Computed values

PF₃ on Al-terminated NiAl(100)
functional: rev-vdW-DF2
shortest bond from adsorbate P to surface Al: 2.62 Å
shortest bond from adsorbate F to surface Al: 1.80 Å
longest F-P bond length within the adsorbate: 2.04 Å